## reaction Ru(cymene)(tmm)(g) + 28 N2O(g) → Ru(s) + 14 CO2(g) + 10 H2(g) + 28 N2(g), cymene: p-cymene, tmm: trimethylenemethane
RPBE//rev-vdW-DF2 results
remark: this method missed its lab check, putting depositions too far uphill
electronic contribution to the reaction energy: -65.28 eV
Gibbs reaction energy at 200 °C, all gases at 1 bar each: -83.59 eV
Gibbs reaction energy at 300 °C, all gases at 1 bar each: -86.77 eV
Gibbs reaction energy at 400 °C, all gases at 1 bar each: -90.03 eV

## reaction [RuCl2(CO)3]2(g) + 5 SiH4(g) → Ru2Si3(s) + 2 SiCl2(g) + 6 CO(g) + 10 H2(g)
r²SCAN+rVV10//rev-vdW-DF2 results
remark: this method missed its lab check, putting depositions too far uphill
electronic contribution to the reaction energy: 3.45 eV
Gibbs reaction energy at 200 °C, all gases at 1 bar each: -4.80 eV
Gibbs reaction energy at 300 °C, all gases at 1 bar each: -6.35 eV
Gibbs reaction energy at 400 °C, all gases at 1 bar each: -7.91 eV

## reaction MoCl5(g) + 13/2 Si2Cl6(g) → MoSi2(s) + 11 SiCl4(g)
r²SCAN+rVV10//rev-vdW-DF2 results
remark: this method missed its lab check, putting depositions too far uphill
electronic contribution to the reaction energy: -5.65 eV
Gibbs reaction energy at 200 °C, all gases at 1 bar each: -7.36 eV
Gibbs reaction energy at 300 °C, all gases at 1 bar each: -7.66 eV
Gibbs reaction energy at 400 °C, all gases at 1 bar each: -7.95 eV

## reaction Rh(acac)3(g) + 9 H2O(g) → Rh(s) + 15 CO(g) + 39/2 H2(g), acac: acetylacetonate
optB88-vdW//rev-vdW-DF2 results
remark: this method missed its lab check, putting depositions too far uphill
electronic contribution to the reaction energy: 23.34 eV
Gibbs reaction energy at 200 °C, all gases at 1 bar each: 2.69 eV
Gibbs reaction energy at 300 °C, all gases at 1 bar each: -0.65 eV
Gibbs reaction energy at 400 °C, all gases at 1 bar each: -4.02 eV

## the reaction MoH2Cp2(g) + 10 O2(g) → Mo(s) + 10 CO2(g) + 6 H2(g)
optB88-vdW//rev-vdW-DF2 results
remark: this method missed its lab check, putting depositions too far uphill
electronic contribution to the reaction energy: -40.76 eV
Gibbs reaction energy at 200 °C, all gases at 1 bar each: -44.01 eV
Gibbs reaction energy at 300 °C, all gases at 1 bar each: -44.56 eV
Gibbs reaction energy at 400 °C, all gases at 1 bar each: -45.13 eV

## the reaction TiBr4(g) + 6 SiH4(g) → TiSi2(s) + 4 SiH3Br(g) + 6 H2(g)
optB88-vdW//rev-vdW-DF2 results
remark: this method missed its lab check, putting depositions too far uphill
electronic contribution to the reaction energy: 0.43 eV
Gibbs reaction energy at 200 °C, all gases at 1 bar each: -1.27 eV
Gibbs reaction energy at 300 °C, all gases at 1 bar each: -1.59 eV
Gibbs reaction energy at 400 °C, all gases at 1 bar each: -1.93 eV

## reaction 4 Ti(CH3)Cl3(g) + 5/2 [AlH(CH3)2]2(g) → TiAl2(s) + 3 TiCl4(g) + 3 Al(CH3)3(g) + 5 CH4(g)
RPBE//rev-vdW-DF2 results
remark: this method missed its lab check, putting depositions too far uphill
electronic contribution to the reaction energy: -3.35 eV
Gibbs reaction energy at 200 °C, all gases at 1 bar each: -5.36 eV
Gibbs reaction energy at 300 °C, all gases at 1 bar each: -5.83 eV
Gibbs reaction energy at 400 °C, all gases at 1 bar each: -6.28 eV

## reaction 2 Co(CO)3(NO)(g) + 9 AlH(CH3)2(g) → Co2Al9(s) + 2 HCN(g) + 8 CO(g) + 19/2 H2(g) + 14 CH3(g)
RPBE//rev-vdW-DF2 results
remark: this method missed its lab check, putting depositions too far uphill
electronic contribution to the reaction energy: 24.14 eV
Gibbs reaction energy at 200 °C, all gases at 1 bar each: 9.16 eV
Gibbs reaction energy at 300 °C, all gases at 1 bar each: 6.51 eV
Gibbs reaction energy at 400 °C, all gases at 1 bar each: 3.89 eV

## reaction of gaseous Ni(CO)₄ with 2 SiH₃N(CH₃)₂(g) to give solid NiSi₂, 2 CH₃NCH₂(g), 4 CO(g) and 4 H₂(g)
r²SCAN+rVV10//rev-vdW-DF2 results
remark: this method missed its lab check, putting depositions too far uphill
electronic contribution to the reaction energy: 4.80 eV
Gibbs reaction energy at 200 °C, all gases at 1 bar each: -0.09 eV
Gibbs reaction energy at 300 °C, all gases at 1 bar each: -0.97 eV
Gibbs reaction energy at 400 °C, all gases at 1 bar each: -1.85 eV

## the reaction 1/2 [Cu(Me-amd)]2(g) → Cu(s) + CH3CHNCH3(g) + HCN(g) + 1/2 H2(g), Me-amd: N,N'-dimethylacetamidinate
r²SCAN+rVV10//rev-vdW-DF2 results
remark: this method missed its lab check, putting depositions too far uphill
electronic contribution to the reaction energy: 1.47 eV
Gibbs reaction energy at 200 °C, all gases at 1 bar each: -0.28 eV
Gibbs reaction energy at 300 °C, all gases at 1 bar each: -0.60 eV
Gibbs reaction energy at 400 °C, all gases at 1 bar each: -0.91 eV

## net deposition reaction TaF₅ (g) + 13⁄2 Si₂H₆ (g) -> TaSi₂ (s) + 5⁄4 SiF₄ (g) + 39⁄4 SiH₄ (g)
RPBE//rev-vdW-DF2 results
remark: this method missed its lab check, putting depositions too far uphill
electronic contribution to the reaction energy: -2.66 eV
Gibbs reaction energy at 200 °C, all gases at 1 bar each: -4.04 eV
Gibbs reaction energy at 300 °C, all gases at 1 bar each: -4.30 eV
Gibbs reaction energy at 400 °C, all gases at 1 bar each: -4.53 eV

## reaction Ir(EtCp)(chd)(g) + 69/2 H2O2(g) → Ir(s) + 13 CO2(g) + 43 H2O(g), chd: 1,3-cyclohexadiene
optB88-vdW//rev-vdW-DF2 results
remark: this method missed its lab check, putting depositions too far uphill
electronic contribution to the reaction energy: -107.00 eV
Gibbs reaction energy at 200 °C, all gases at 1 bar each: -121.06 eV
Gibbs reaction energy at 300 °C, all gases at 1 bar each: -123.83 eV
Gibbs reaction energy at 400 °C, all gases at 1 bar each: -126.54 eV

## the reaction 1.321 NbSi2(s) + NbCl5(g) → 0.4643 Nb5Si3(s) + 5/4 SiCl4(g)
RPBE//rev-vdW-DF2 results
remark: this method missed its lab check, putting depositions too far uphill
electronic contribution to the reaction energy: -0.56 eV
Gibbs reaction energy at 200 °C, all gases at 1 bar each: -0.62 eV
Gibbs reaction energy at 300 °C, all gases at 1 bar each: -0.63 eV
Gibbs reaction energy at 400 °C, all gases at 1 bar each: -0.64 eV

## reaction 10/3 RhAl(s) + Rh(Me-amd)(CO)2(g) → 2/3 Al2O3(s) + 2 AlN(s) + 13/3 Rh(s) + 15/4 C(s) + 9/4 CH4(g), Me-amd: N,N'-dimethylacetamidinate
RPBE//rev-vdW-DF2 results
remark: this method missed its lab check, putting depositions too far uphill
electronic contribution to the reaction energy: -5.64 eV
Gibbs reaction energy at 200 °C, all gases at 1 bar each: -5.60 eV
Gibbs reaction energy at 300 °C, all gases at 1 bar each: -5.56 eV
Gibbs reaction energy at 400 °C, all gases at 1 bar each: -5.52 eV